DFT results

compound	symmetry	case	observed	method	remark	result
C-type Y2O3	-	(001)-plane biaxial strain: -1%	unstrained Y2O3 (cubic, Ia-3): band gap = 5.6 eV	HSE06@PBE	-	theoretical band gap 5.81 eV
HgCdSeTe	Pmm2	-	-	Stillinger-Weber (force field)	-	cell volume per atom 30.8 Å3/atom
RuCoNiSi6	Imm2	at 16 GPa	-	PBE	-	density of states within about 0.2 eV of the Fermi energy 0.304 states/eV per atom
MnNi3B2C2	P-6m2	-	-	PBE	doubtful	largest local magnetic moment (spin contribution) 0.735 μ_B